Q: What does r2SCAN shifted to the HSE06 gap give for AgNaO in I4/mmm?
A: The static refractive index n(0) is 2.05, the high-frequency dielectric constant is 4.20, the index of refraction n for 589 nm light is 2.17, the zero-frequency electronic birefringence Δn(0) is 0.145, the birefringence (λ = 589 nm) is 0.187 and the photon energy at which the direct absorption coefficient reaches 1 μm⁻¹ is 2.66 eV.

Q: What does r2SCAN shifted to the HSE06 gap give for Sn5O10P2 in P-1?
A: The static refractive index n(0) is 1.98, the high-frequency dielectric constant is 3.92, the index of refraction n for 589 nm light is 2.06, the zero-frequency electronic birefringence Δn(0) is 0.069, the birefringence (λ = 589 nm) is 0.090 and the Abbe value is 17.

Q: What does r2SCAN+rVV10 shifted to the HSE06 gap give for Na2SnGeCl6 in R3?
A: The static refractive index n(0) is 1.83, the high-frequency dielectric constant is 3.34, the index of refraction n for 589 nm light is 1.88, the zero-frequency electronic birefringence Δn(0) is 0.017, the birefringence (λ = 589 nm) is 0.022 and the Abbe value is 21.

Q: What does r2SCAN+rVV10 shifted to the HSE06 gap give for Os(NH3)4(NO)Cl3 in I4mm?
A: The static refractive index n(0) is 1.85, the high-frequency dielectric constant is 3.42, the index of refraction n for 589 nm light is 1.90, the zero-frequency electronic birefringence Δn(0) is 0.439, the birefringence (λ = 589 nm) is 0.511 and the Abbe value is 24.

Task: estimate the r2SCAN+rVV10 shifted to the HSE06 gap result for Tl2Te3 in C2/c.
Answer: static refractive index n(0) 4.18, high-frequency dielectric constant 17.5, index of refraction n for 589 nm light 5.76, zero-frequency electronic birefringence Δn(0) 0.618, birefringence (λ = 589 nm) 1.459 and photon energy at which the direct absorption coefficient reaches 1 μm⁻¹ 1.12 eV

Task: estimate the r2SCAN+U shifted to the HSE06 gap result for WBaF5 in C2/c.
Answer: static refractive index n(0) 1.51, high-frequency dielectric constant 2.28, index of refraction n for 589 nm light 1.52, zero-frequency electronic birefringence Δn(0) 0.015, birefringence (λ = 589 nm) 0.016 and Abbe value 56

Task: estimate the r2SCAN+U+rVV10 shifted to the HSE06 gap result for PaCoI6 in P-31m.
Answer: static refractive index n(0) 2.40, high-frequency dielectric constant 5.78, index of refraction n for 589 nm light 3.25, zero-frequency electronic birefringence Δn(0) 0.248, birefringence (λ = 589 nm) 1.396 and photon energy at which the direct absorption coefficient reaches 1 μm⁻¹ 1.60 eV

Q: What does r2SCAN shifted to the HSE06 gap give for MgH2F6 in C2/c?
A: The static refractive index n(0) is 1.35, the high-frequency dielectric constant is 1.82, the index of refraction n for 589 nm light is 1.35, the zero-frequency electronic birefringence Δn(0) is 0.127, the birefringence (λ = 589 nm) is 0.132 and the Abbe value is 100.

Task: estimate the r2SCAN+U shifted to the HSE06 gap result for VCa2BaF8 in P2/m.
Answer: static refractive index n(0) 1.52, high-frequency dielectric constant 2.30, index of refraction n for 589 nm light 1.53, zero-frequency electronic birefringence Δn(0) 0.014, birefringence (λ = 589 nm) 0.014 and Abbe value 78

Task: estimate the r2SCAN shifted to the HSE06 gap result for TcAgRbF6 in P-31c.
Answer: static refractive index n(0) 1.62, high-frequency dielectric constant 2.62, index of refraction n for 589 nm light 1.64, zero-frequency electronic birefringence Δn(0) 0.015, birefringence (λ = 589 nm) 0.017 and Abbe value 45

Task: estimate the r2SCAN+U shifted to the HSE06 gap result for Ti8MgO16 in P1.
Answer: static refractive index n(0) 2.57, high-frequency dielectric constant 6.59, index of refraction n for 589 nm light 1.93, zero-frequency electronic birefringence Δn(0) 0.223, birefringence (λ = 589 nm) 0.479 and photon energy at which the direct absorption coefficient reaches 1 μm⁻¹ 1.18 eV

Task: estimate the r2SCAN+rVV10 shifted to the HSE06 gap result for NpIBrF in R3m.
Answer: static refractive index n(0) 2.01, high-frequency dielectric constant 4.04, index of refraction n for 589 nm light 2.07, zero-frequency electronic birefringence Δn(0) 0.006, birefringence (λ = 589 nm) 0.001 and Abbe value 21

Q: What does r2SCAN+rVV10 shifted to the HSE06 gap give for C3H4N4 in P21/c?
A: The static refractive index n(0) is 1.80, the high-frequency dielectric constant is 3.23, the index of refraction n for 589 nm light is 1.85, the zero-frequency electronic birefringence Δn(0) is 0.320, the birefringence (λ = 589 nm) is 0.344 and the Abbe value is 19.

Q: What does r2SCAN+rVV10 shifted to the HSE06 gap give for GaCuBrCl3 in P1?
A: The static refractive index n(0) is 1.84, the high-frequency dielectric constant is 3.38, the index of refraction n for 589 nm light is 1.88, the zero-frequency electronic birefringence Δn(0) is 0.047, the birefringence (λ = 589 nm) is 0.054 and the Abbe value is 30.

Task: estimate the r2SCAN shifted to the HSE06 gap result for Mg3Rb2F8 in C2/m.
Answer: static refractive index n(0) 1.37, high-frequency dielectric constant 1.87, index of refraction n for 589 nm light 1.37, zero-frequency electronic birefringence Δn(0) 0.003, birefringence (λ = 589 nm) 0.003 and Abbe value 110

Q: What does r2SCAN shifted to the HSE06 gap give for Er5Ru2O12 in C2/m?
A: The static refractive index n(0) is 2.26, the high-frequency dielectric constant is 5.10, the index of refraction n for 589 nm light is 2.47, the zero-frequency electronic birefringence Δn(0) is 0.264, the birefringence (λ = 589 nm) is 0.559 and the photon energy at which the direct absorption coefficient reaches 1 μm⁻¹ is 2.46 eV.

Q: What does r2SCAN+rVV10 shifted to the HSE06 gap give for MnLiP2S6 in C2?
A: The static refractive index n(0) is 2.76, the high-frequency dielectric constant is 7.64, the index of refraction n for 589 nm light is 3.00, the zero-frequency electronic birefringence Δn(0) is 0.506, the birefringence (λ = 589 nm) is 0.831 and the photon energy at which the direct absorption coefficient reaches 1 μm⁻¹ is 1.03 eV.

Q: What does r2SCAN+rVV10 shifted to the HSE06 gap give for CsAuSnSe3 in C2/m?
A: The static refractive index n(0) is 2.43, the high-frequency dielectric constant is 5.90, the index of refraction n for 589 nm light is 2.72, the zero-frequency electronic birefringence Δn(0) is 0.238, the birefringence (λ = 589 nm) is 0.505 and the photon energy at which the direct absorption coefficient reaches 1 μm⁻¹ is 1.93 eV.

Task: estimate the r2SCAN+rVV10 shifted to the HSE06 gap result for C2H2AgClN2S2 in P2_12_12_1.
Answer: static refractive index n(0) 2.01, high-frequency dielectric constant 4.03, index of refraction n for 589 nm light 2.08, zero-frequency electronic birefringence Δn(0) 0.285, birefringence (λ = 589 nm) 0.321 and Abbe value 18

Q: What does r2SCAN+rVV10 shifted to the HSE06 gap give for C16H16N2O5Zn in P-1?
A: The static refractive index n(0) is 1.69, the high-frequency dielectric constant is 2.87, the index of refraction n for 589 nm light is 1.73, the zero-frequency electronic birefringence Δn(0) is 0.125, the birefringence (λ = 589 nm) is 0.134 and the Abbe value is 31.

Task: estimate the r2SCAN shifted to the HSE06 gap result for Cu3Ti(PO4)4 in Pm.
Answer: static refractive index n(0) 2.29, high-frequency dielectric constant 5.24, index of refraction n for 589 nm light 2.26, zero-frequency electronic birefringence Δn(0) 0.692, birefringence (λ = 589 nm) 1.299 and photon energy at which the direct absorption coefficient reaches 1 μm⁻¹ 1.61 eV

Q: What does r2SCAN+rVV10 shifted to the HSE06 gap give for Mg2TlRb2Br7 in I4/mmm?
A: The static refractive index n(0) is 1.83, the high-frequency dielectric constant is 3.36, the index of refraction n for 589 nm light is 1.88, the zero-frequency electronic birefringence Δn(0) is 0.001, the birefringence (λ = 589 nm) is 0.002 and the Abbe value is 28.

Q: What does r2SCAN+U+rVV10 shifted to the HSE06 gap give for NiTeO4 in P2/m?
A: The static refractive index n(0) is 1.99, the high-frequency dielectric constant is 3.95, the index of refraction n for 589 nm light is 2.04, the zero-frequency electronic birefringence Δn(0) is 0.238, the birefringence (λ = 589 nm) is 0.256 and the photon energy at which the direct absorption coefficient reaches 1 μm⁻¹ is 3.52 eV.

Q: What does r2SCAN shifted to the HSE06 gap give for AgBi2RuO6 in R3?
A: The static refractive index n(0) is 2.97, the high-frequency dielectric constant is 8.82, the index of refraction n for 589 nm light is 3.62, the zero-frequency electronic birefringence Δn(0) is 0.300, the birefringence (λ = 589 nm) is 1.085 and the photon energy at which the direct absorption coefficient reaches 1 μm⁻¹ is 1.76 eV.